Simulation summary

Compound & Symmetry & Case & Theory & Result \\
\hline
B1 Co2 Ge1 Y1 & I4mm, no. 107 & - & r²SCAN & formation enthalpy -0.49 eV per atom \\
Au2 Ba1 Se2 Si1 Te2 & C2, no. 5 & - & r²SCAN & lowest zone-center optical phonon frequency (negative if imaginary) 17.43 cm^-1 \\
ilmenite-type NaNbO3 & R-3 & +1% biaxial strain in the (0001) plane & r²SCAN & lowest zone-center optical phonon frequency (negative if imaginary) 165.9 cm^-1; average electronic part of the relative permittivity 3.751; mean long-wavelength refractive index 1.937; optical birefringence (extraordinary minus ordinary) -0.391 \\
CuAu-type InMg & - & - & TPSS & formation enthalpy -0.11 eV per atom \\
Ag4SrSb2 & R-3m & on the lattice of Ag4SrAs2 & PBEsol & average DOS within approximately ±0.2 eV of the Fermi level 0.182 states/eV per atom \\
Ba1 O4 Sr3 & Pm$\bar{3}$m, no. 221 & -2% biaxial strain in the (001) plane & PBEsol & lowest zone-center optical phonon frequency (negative if imaginary) -54.31 cm^-1 \\
B5N3PAs & Imm2 & +1.5% shear strain between [001] and [100] & BLYP & calculated electronic band gap 0.65 eV \\
Cd2 In2 S8 Zn3 & F222, no. 22 & -2.4% biaxial strain in the (001) plane & PET-OMat-S+D3(BJ) (machine-learned potential) & strain energy E$_{s}$ 5.727 meV atom⁻¹; avg. in-plane stress (+ = tension) -1.723 GPa \\
Ga1 O1 Sc2 Y1 & P4/mmm, no. 123 & - & r²SCAN & atomic volume 17.8 Å3/atom \\
SrAu2Al2 & I4/mmm & - & HSE06 & average DOS within approximately ±0.2 eV of the Fermi level 0.426 states/eV per atom \\
Ag2 P4 Sn2 Sr3 & P$\bar{3}$m1, no. 164 & - & AM05 & calculated electronic band gap 0.00 eV \\
H1 Nb1 Se2 & R3m, no. 160 & - & PET-MAD-S 1.6+D3(BJ) (machine-learned potential) & lowest zone-center optical phonon frequency (negative if imaginary) 148.2 cm^-1 \\